Relaxed structures from a DFT study of interstitial V at the Frank partial of interstitial type in Si (Fd-3m)

They can include metastable forms and reference structures, such as a clean host or a free molecule. Learned potentials proposed many of the starting structures, and made any amorphous part.

The defect in the dipole's cell (Si624V, charge +1, net moment 2 μB), relaxed in r2SCAN:
625
Lattice="20.0514 -20.3168 -0.0005 20.2121 20.3168 -0.0013 0 0 15.3992" pbc="T T T"
Si 25.362 -12.393 0.013
Si 25.376 -10.049 0.043
Si 18.657 -9.751 0.019
Si 14.12 -9.156 0.011
Si 20.905 -9.006 0.031
Si 14.134 -6.765 0.043
Si 23.339 5.906 0.042
Si 25.565 6.802 0.041
Si 18.797 9.019 0.029
Si 25.579 9.194 0.005
Si 21.044 9.771 0.009
Si 14.321 10.055 0.049
Si 14.335 12.399 0.018
Si 27.66 -9.517 0.08
Si 27.655 -7.133 0.086
Si 20.927 -6.655 0.061
Si 29.917 -6.545 0.102
Si 23.207 -5.969 0.072
Si 16.37 -5.895 0.059
Si 29.931 -4.139 0.138
Si 23.254 -3.593 0.1
Si 16.384 -3.516 0.101
Si 25.544 -2.885 0.116
Si 11.796 -2.809 0.115
Si 18.665 -2.739 0.099
Si 18.738 -0.367 0.143
Si 21.034 0.371 0.114
Si 21.057 2.745 0.087
Si 14.164 2.891 0.148
Si 27.917 2.857 0.123
Si 23.342 3.52 0.068
Si 16.45 3.603 0.116
Si 16.495 5.978 0.082
Si 9.778 6.56 0.117
Si 18.773 6.669 0.06
Si 12.041 7.14 0.103
Si 12.038 9.522 0.086
Si 25.571 -0.462 0.187
Si 9.758 4.164 0.167
Si 14.168 0.471 0.26
Si 11.908 -0.295 0.417
Si 27.82 0.34 0.402
Si 8.294 -1.337 1.476
Si 6.006 -1.134 1.609
Si 31.417 1.369 1.583
Si 33.769 -1.108 1.747
Si 5.949 1.126 1.666
Si 33.701 1.152 1.69
Si 19.772 -19.149 1.802
Si 6.381 -4.76 1.847
Si 8.499 -3.63 1.843
Si 35.868 -1.951 1.79
Si 3.839 1.956 1.758
Si 37.846 1.984 1.814
Si 22.131 16.008 1.846
Si 22.083 18.349 1.752
Si 19.935 19.157 1.782
Si 24.121 -16.062 1.877
Si 17.575 -15.991 1.869
Si 19.767 -15.199 1.875
Si 26.445 -13.252 1.937
Si 13.09 -13.194 1.891
Si 19.763 -12.869 1.908
Si 15.273 -12.223 1.904
Si 21.996 -12.142 1.921
Si 15.277 -9.866 1.933
Si 10.809 -9.564 1.903
Si 17.506 -9.014 1.946
Si 10.854 -7.186 1.893
Si 33.328 -4.734 1.906
Si 35.625 -4.25 1.883
Si 31.202 3.672 1.877
Si 6.364 4.739 1.897
Si 33.321 4.797 1.875
Si 28.838 7.231 1.91
Si 22.193 9.031 1.934
Si 28.885 9.609 1.904
Si 24.415 9.902 1.92
Si 17.706 12.151 1.92
Si 24.425 12.257 1.888
Si 19.939 12.882 1.9
Si 26.607 13.234 1.872
Si 13.251 13.256 1.943
Si 19.938 15.213 1.866
Si 28.741 -10.44 2.009
Si 22.014 -9.807 1.953
Si 24.29 -9.182 1.97
Si 30.997 -7.487 2.016
Si 24.31 -6.818 1.995
Si 17.52 -6.653 1.979
Si 26.59 -6.201 2.015
Si 12.976 -6.027 1.97
Si 19.783 -5.881 1.988
Si 26.627 -3.792 2.042
Si 12.965 -3.591 2.028
Si 19.815 -3.517 2.02
Si 22.106 -2.788 2.026
Si 15.226 -2.736 2.032
Si 17.599 2.797 2.037
Si 24.477 2.753 2.015
Si 19.889 3.526 2.008
Si 26.733 3.624 2.031
Si 19.917 5.891 1.983
Si 26.72 6.063 1.971
Si 13.109 6.201 2.027
Si 22.178 6.667 1.962
Si 15.388 6.825 2.004
Si 8.696 7.496 2.027
Si 15.41 9.188 1.973
Si 17.685 9.816 1.952
Si 10.955 10.446 2.011
Si 28.903 -3.145 2.114
Si 22.141 -0.411 2.064
Si 15.307 -0.341 2.147
Si 17.578 0.42 2.075
Si 24.413 0.356 2.085
Si 10.791 3.155 2.124
Si 13.07 3.796 2.064
Si 28.818 -0.706 2.446
Si 10.869 0.719 2.414
Si 8.824 -0.067 3.336
Si 30.852 0.061 3.417
Si 5.029 -1.924 3.558
Si 32.536 -1.594 3.644
Si 7.153 1.596 3.582
Si 34.633 1.937 3.65
Si 20.772 -18.343 3.726
Si 2.873 -1.159 3.67
Si 36.845 -1.144 3.719
Si 2.854 1.153 3.691
Si 36.795 1.169 3.709
Si 18.93 18.352 3.718
Si 20.84 -16.001 3.793
Si 23.055 -15.262 3.805
Si 16.472 -15.226 3.796
Si 16.434 -12.904 3.826
Si 23.083 -12.949 3.842
Si 18.647 -12.098 3.835
Si 11.956 -10.224 3.828
Si 9.703 -6.532 3.806
Si 5.179 -4.212 3.764
Si 9.724 -4.144 3.788
Si 32.246 -3.884 3.833
Si 7.447 3.88 3.817
Si 29.965 4.174 3.815
Si 34.513 4.233 3.794
Si 29.991 6.569 3.823
Si 32.125 7.728 3.815
Si 25.572 9.201 3.847
Si 27.733 10.266 3.823
Si 21.049 12.109 3.827
Si 27.78 12.627 3.8
Si 23.259 12.923 3.813
Si 16.615 12.953 3.843
Si 23.224 15.244 3.776
Si 16.646 15.267 3.808
Si 18.86 16.009 3.786
Si 25.362 -12.394 3.863
Si 25.375 -10.051 3.892
Si 18.65 -9.758 3.867
Si 27.659 -9.525 3.931
Si 14.117 -9.16 3.859
Si 20.899 -9.012 3.88
Si 27.653 -7.142 3.938
Si 14.132 -6.769 3.891
Si 20.92 -6.661 3.91
Si 23.199 -5.976 3.923
Si 16.366 -5.899 3.907
Si 16.377 -3.519 3.95
Si 18.655 -2.74 3.947
Si 21.028 2.751 3.941
Si 23.301 3.54 3.924
Si 23.322 5.92 3.894
Si 16.495 5.979 3.93
Si 18.775 6.667 3.908
Si 25.548 6.814 3.877
Si 12.044 7.133 3.947
Si 18.798 9.018 3.879
Si 12.041 9.511 3.925
Si 21.046 9.768 3.86
Si 14.323 10.05 3.897
Si 14.338 12.394 3.866
Si 29.917 -6.562 3.959
Si 29.931 -4.159 4.008
Si 23.238 -3.6 3.952
Si 25.525 -2.894 3.973
Si 11.795 -2.809 3.962
Si 18.695 -0.368 3.996
Si 20.966 0.378 3.968
Si 27.889 2.841 3.976
Si 14.165 2.892 3.996
Si 16.453 3.603 3.962
Si 9.759 4.162 4.015
Si 9.779 6.556 3.965
Si 25.507 -0.471 4.059
Si 14.168 0.472 4.099
Si 11.909 -0.295 4.259
Si 27.758 0.315 4.302
Si 8.3 -1.337 5.325
Si 31.324 1.328 5.431
Si 6.013 -1.135 5.457
Si 5.964 1.126 5.518
Si 19.737 -19.149 5.638
Si 35.83 -1.952 5.639
Si 33.716 -1.122 5.584
Si 33.627 1.137 5.55
Si 3.857 1.955 5.609
Si 37.798 1.978 5.639
Si 22.081 18.35 5.607
Si 19.931 19.157 5.64
Si 24.123 -16.062 5.727
Si 17.568 -15.996 5.712
Si 19.762 -15.205 5.72
Si 13.078 -13.205 5.738
Si 10.806 -9.564 5.748
Si 10.852 -7.187 5.74
Si 6.384 -4.762 5.697
Si 35.626 -4.255 5.731
Si 8.502 -3.631 5.692
Si 31.175 3.648 5.727
Si 6.366 4.736 5.746
Si 33.303 4.783 5.722
Si 28.832 7.233 5.745
Si 28.882 9.61 5.745
Si 24.428 12.251 5.741
Si 19.937 12.881 5.75
Si 26.609 13.231 5.721
Si 19.935 15.213 5.715
Si 22.127 16.008 5.696
Si 26.445 -13.257 5.786
Si 19.757 -12.874 5.755
Si 15.264 -12.231 5.752
Si 21.991 -12.148 5.769
Si 15.271 -9.873 5.781
Si 22.009 -9.813 5.801
Si 24.284 -9.191 5.819
Si 17.5 -9.02 5.795
Si 24.302 -6.828 5.845
Si 17.512 -6.659 5.828
Si 12.973 -6.028 5.818
Si 19.774 -5.888 5.838
Si 33.335 -4.747 5.754
Si 26.686 3.665 5.848
Si 19.913 5.894 5.837
Si 26.701 6.088 5.804
Si 22.175 6.669 5.821
Si 22.193 9.032 5.79
Si 15.41 9.188 5.825
Si 17.684 9.816 5.803
Si 24.419 9.894 5.775
Si 17.704 12.152 5.771
Si 13.252 13.244 5.79
Si 28.742 -10.454 5.856
Si 31.006 -7.532 5.851
Si 26.583 -6.219 5.867
Si 26.609 -3.81 5.892
Si 12.96 -3.593 5.877
Si 19.8 -3.525 5.87
Si 22.086 -2.795 5.876
Si 15.219 -2.738 5.881
Si 22.068 -0.418 5.902
Si 17.54 0.422 5.923
Si 24.312 0.363 5.901
Si 17.589 2.798 5.891
Si 24.442 2.762 5.856
Si 19.878 3.531 5.868
Si 13.072 3.797 5.914
Si 13.109 6.203 5.878
Si 15.389 6.824 5.855
Si 8.697 7.487 5.875
Si 10.96 10.416 5.851
Si 28.893 -3.196 5.99
Si 15.284 -0.342 5.997
Si 10.793 3.155 5.974
Si 10.878 0.718 6.264
Si 28.739 -0.746 6.416
Si 8.831 -0.07 7.187
Si 30.837 0.018 7.331
Si 5.037 -1.925 7.405
Si 7.162 1.595 7.437
Si 32.531 -1.634 7.516
Si 2.883 -1.158 7.515
Si 2.852 1.154 7.528
Si 34.613 1.936 7.49
Si 20.767 -18.344 7.553
Si 20.836 -16.003 7.64
Si 16.475 -15.227 7.638
Si 5.18 -4.213 7.613
Si 9.725 -4.145 7.639
Si 36.812 -1.146 7.569
Si 36.779 1.167 7.551
Si 34.518 4.234 7.631
Si 27.781 12.624 7.65
Si 23.224 15.244 7.624
Si 18.857 16.009 7.637
Si 18.907 18.353 7.566
Si 23.051 -15.267 7.654
Si 23.078 -12.955 7.69
Si 16.433 -12.905 7.671
Si 25.357 -12.404 7.711
Si 18.646 -12.101 7.682
Si 11.953 -10.219 7.675
Si 25.369 -10.065 7.74
Si 18.647 -9.761 7.716
Si 14.114 -9.161 7.707
Si 20.895 -9.017 7.729
Si 14.127 -6.77 7.74
Si 9.704 -6.534 7.656
Si 32.234 -3.925 7.677
Si 7.448 3.881 7.669
Si 29.946 4.203 7.652
Si 29.981 6.59 7.665
Si 25.558 6.796 7.744
Si 32.122 7.735 7.661
Si 18.797 9.018 7.73
Si 25.577 9.189 7.705
Si 21.044 9.77 7.712
Si 14.322 10.053 7.75
Si 27.736 10.261 7.672
Si 21.049 12.111 7.677
Si 14.334 12.397 7.722
Si 23.26 12.923 7.662
Si 16.612 12.956 7.695
Si 16.643 15.27 7.661
Si 27.654 -9.547 7.776
Si 27.651 -7.175 7.78
Si 20.913 -6.667 7.759
Si 29.923 -6.634 7.782
Si 23.192 -5.984 7.771
Si 16.36 -5.902 7.756
Si 29.933 -4.27 7.844
Si 23.225 -3.607 7.8
Si 16.367 -3.523 7.799
Si 25.516 -2.909 7.822
Si 11.796 -2.809 7.814
Si 18.64 -2.745 7.796
Si 25.37 -0.48 7.841
Si 18.653 -0.372 7.838
Si 20.902 0.376 7.803
Si 21.024 2.748 7.798
Si 14.163 2.893 7.849
Si 27.835 2.922 7.779
Si 23.309 3.53 7.793
Si 16.449 3.603 7.817
Si 23.326 5.913 7.752
Si 16.494 5.978 7.783
Si 9.78 6.558 7.817
Si 18.772 6.668 7.762
Si 12.044 7.136 7.802
Si 12.04 9.515 7.784
Si 9.761 4.163 7.866
Si 14.17 0.472 7.96
Si 11.911 -0.294 8.117
Si 27.533 0.48 8.117
Si 8.302 -1.337 9.176
Si 6.014 -1.135 9.307
Si 31.339 1.402 9.31
Si 5.957 1.126 9.364
Si 33.632 1.138 9.401
Si 22.087 18.348 9.447
Si 19.758 -19.149 9.471
Si 6.384 -4.763 9.547
Si 8.502 -3.632 9.543
Si 35.808 -1.941 9.503
Si 33.68 -1.121 9.461
V 29.476 -0.657 9.51
Si 3.847 1.955 9.453
Si 37.827 1.982 9.46
Si 22.129 16.008 9.544
Si 19.94 19.158 9.474
Si 24.121 -16.062 9.576
Si 17.568 -15.994 9.558
Si 19.761 -15.204 9.568
Si 26.443 -13.255 9.637
Si 13.086 -13.188 9.582
Si 19.756 -12.874 9.603
Si 15.27 -12.225 9.599
Si 21.99 -12.151 9.617
Si 15.271 -9.869 9.629
Si 10.809 -9.562 9.6
Si 17.499 -9.023 9.644
Si 10.853 -7.185 9.591
Si 33.328 -4.736 9.613
Si 35.62 -4.249 9.584
Si 31.185 3.716 9.558
Si 6.365 4.737 9.597
Si 33.323 4.803 9.555
Si 28.839 7.234 9.604
Si 22.193 9.033 9.639
Si 28.883 9.611 9.597
Si 24.419 9.896 9.625
Si 17.705 12.151 9.62
Si 24.428 12.252 9.59
Si 19.938 12.882 9.599
Si 26.611 13.229 9.571
Si 13.246 13.252 9.649
Si 19.936 15.213 9.564
Si 28.74 -10.449 9.711
Si 22.007 -9.817 9.65
Si 24.283 -9.198 9.665
Si 30.998 -7.515 9.72
Si 24.304 -6.838 9.687
Si 17.507 -6.663 9.677
Si 26.588 -6.231 9.697
Si 12.975 -6.026 9.669
Si 19.766 -5.898 9.686
Si 26.673 -3.835 9.709
Si 12.963 -3.591 9.729
Si 19.784 -3.536 9.717
Si 28.967 -3.147 9.735
Si 22.063 -2.813 9.72
Si 15.223 -2.736 9.735
Si 21.974 -0.434 9.73
Si 24.182 0.326 9.703
Si 24.46 2.725 9.725
Si 17.591 2.797 9.745
Si 19.879 3.529 9.723
Si 19.914 5.893 9.689
Si 26.717 6.061 9.679
Si 13.109 6.204 9.732
Si 22.176 6.671 9.672
Si 15.388 6.824 9.706
Si 8.696 7.49 9.727
Si 15.409 9.188 9.676
Si 17.684 9.816 9.653
Si 10.958 10.428 9.714
Si 17.56 0.421 9.796
Si 10.792 3.156 9.826
Si 26.742 3.615 9.756
Si 13.071 3.797 9.767
Si 15.296 -0.341 9.86
Si 10.874 0.719 10.118
Si 27.354 -0.437 10.443
Si 8.826 -0.067 11.039
Si 5.033 -1.925 11.254
Si 7.153 1.596 11.285
Si 34.68 1.956 11.307
Si 20.763 -18.342 11.402
Si 32.475 -1.575 11.39
Si 2.878 -1.157 11.362
Si 36.847 -1.139 11.403
Si 30.981 0.331 11.366
Si 2.848 1.155 11.378
Si 36.83 1.176 11.374
Si 18.931 18.352 11.403
Si 20.836 -16 11.489
Si 23.052 -15.263 11.504
Si 16.475 -15.224 11.488
Si 23.081 -12.951 11.54
Si 16.434 -12.903 11.522
Si 18.645 -12.105 11.533
Si 11.967 -10.198 11.528
Si 9.706 -6.534 11.508
Si 5.18 -4.213 11.463
Si 9.725 -4.145 11.491
Si 32.235 -3.882 11.54
Si 25.306 -0.656 11.52
Si 7.446 3.881 11.519
Si 34.516 4.245 11.479
Si 30.05 4.304 11.527
Si 30.023 6.655 11.527
Si 32.157 7.766 11.518
Si 27.738 10.262 11.525
Si 21.05 12.111 11.527
Si 27.782 12.625 11.501
Si 23.26 12.923 11.512
Si 16.613 12.954 11.542
Si 23.225 15.244 11.474
Si 16.645 15.268 11.506
Si 18.859 16.01 11.485
Si 25.36 -12.396 11.562
Si 25.373 -10.053 11.591
Si 18.641 -9.768 11.566
Si 27.657 -9.526 11.631
Si 14.126 -9.148 11.56
Si 20.887 -9.032 11.579
Si 27.653 -7.145 11.633
Si 14.135 -6.761 11.592
Si 20.898 -6.689 11.607
Si 23.172 -6.028 11.613
Si 16.369 -5.895 11.609
Si 23.188 -3.672 11.636
Si 25.468 -3.031 11.62
Si 21.034 2.748 11.648
Si 23.315 3.531 11.634
Si 23.33 5.914 11.598
Si 16.495 5.979 11.634
Si 18.773 6.668 11.613
Si 25.559 6.803 11.593
Si 18.798 9.019 11.581
Si 25.578 9.194 11.553
Si 12.039 9.517 11.638
Si 21.045 9.77 11.562
Si 14.321 10.052 11.6
Si 14.335 12.396 11.571
Si 29.917 -6.57 11.656
Si 29.925 -4.178 11.66
Si 16.378 -3.517 11.653
Si 11.796 -2.809 11.665
Si 18.655 -2.741 11.653
Si 18.696 -0.369 11.717
Si 20.967 0.376 11.7
Si 14.164 2.893 11.701
Si 28.054 2.998 11.691
Si 16.45 3.603 11.67
Si 9.758 4.163 11.717
Si 9.778 6.559 11.668
Si 12.042 7.137 11.654
Si 14.17 0.472 11.813
Si 11.91 -0.294 11.968
Si 28.721 0.644 11.952
Si 8.296 -1.337 13.026
Si 6.008 -1.134 13.157
Si 5.951 1.126 13.215
Si 19.752 -19.145 13.324
Si 35.857 -1.959 13.323
Si 33.755 -1.104 13.285
Si 33.888 1.157 13.286
Si 31.664 1.503 13.279
Si 3.841 1.956 13.305
Si 37.82 1.986 13.322
Si 22.086 18.351 13.298
Si 19.939 19.16 13.324
Si 24.12 -16.062 13.426
Si 17.568 -15.989 13.411
Si 19.763 -15.201 13.419
Si 13.11 -13.164 13.445
Si 10.854 -7.183 13.444
Si 6.383 -4.762 13.397
Si 35.631 -4.257 13.433
Si 8.501 -3.631 13.393
Si 31.246 3.768 13.449
Si 6.363 4.739 13.447
Si 33.362 4.836 13.431
Si 24.428 12.252 13.44
Si 19.937 12.883 13.448
Si 26.611 13.23 13.422
Si 19.936 15.214 13.413
Si 22.128 16.01 13.393
Si 26.444 -13.253 13.487
Si 19.76 -12.87 13.455
Si 15.289 -12.208 13.456
Si 21.995 -12.144 13.469
Si 15.283 -9.855 13.483
Si 22.014 -9.809 13.502
Si 10.812 -9.559 13.453
Si 24.291 -9.183 13.519
Si 17.51 -9.009 13.496
Si 24.311 -6.818 13.542
Si 17.522 -6.649 13.529
Si 12.977 -6.025 13.521
Si 19.785 -5.881 13.538
Si 33.332 -4.73 13.462
Si 24.518 2.752 13.535
Si 19.917 5.892 13.538
Si 26.727 6.077 13.519
Si 22.179 6.668 13.52
Si 28.845 7.247 13.46
Si 22.195 9.031 13.488
Si 15.409 9.188 13.526
Si 28.885 9.619 13.454
Si 17.683 9.817 13.502
Si 24.42 9.896 13.475
Si 17.704 12.153 13.469
Si 13.248 13.258 13.493
Si 28.741 -10.442 13.561
Si 30.998 -7.497 13.569
Si 26.595 -6.193 13.557
Si 26.632 -3.777 13.577
Si 12.964 -3.591 13.58
Si 19.818 -3.515 13.57
Si 28.921 -3.125 13.62
Si 22.114 -2.797 13.571
Si 15.225 -2.736 13.586
Si 22.201 -0.416 13.58
Si 24.519 0.348 13.574
Si 17.564 0.421 13.648
Si 17.596 2.797 13.595
Si 19.886 3.528 13.571
Si 26.766 3.646 13.581
Si 13.069 3.798 13.617
Si 13.108 6.204 13.582
Si 15.387 6.825 13.556
Si 8.695 7.496 13.577
Si 10.956 10.44 13.565
Si 15.299 -0.342 13.71
Si 10.79 3.155 13.676
Si 28.953 -0.663 13.989
Si 10.871 0.719 13.968
Si 8.822 -0.067 14.888
Si 30.951 0.106 14.997
Si 5.03 -1.923 15.105
Si 7.15 1.597 15.135
Si 32.586 -1.579 15.218
Si 2.874 -1.157 15.215
Si 2.841 1.156 15.232
Si 34.761 1.965 15.239
Si 20.754 -18.342 15.261
Si 20.834 -16 15.341
Si 16.493 -15.212 15.348
Si 5.178 -4.212 15.312
Si 9.724 -4.144 15.34
Si 36.846 -1.144 15.255
Si 36.887 1.169 15.274
Si 34.541 4.254 15.35
Si 23.223 15.246 15.322
Si 18.863 16.008 15.337
Si 18.932 18.35 15.255
Si 23.051 -15.263 15.354
Si 16.448 -12.892 15.378
Si 23.082 -12.949 15.391
Si 18.658 -12.09 15.386
Si 11.958 -10.217 15.38
Si 9.705 -6.532 15.358
Si 32.25 -3.866 15.381
Si 7.445 3.881 15.368
Si 29.98 4.208 15.379
Si 29.991 6.592 15.379
Si 32.133 7.738 15.369
Si 27.737 10.265 15.379
Si 21.049 12.112 15.375
Si 27.781 12.627 15.353
Si 23.258 12.926 15.359
Si 16.614 12.954 15.393
Si 16.648 15.268 15.362
